First-principles data

crystal  functional  remark  total magnetic moment per atom [Bohr magnetons per atom]
wurtzite manganese telluride  r2SCAN+SOC  not the ground state  2.50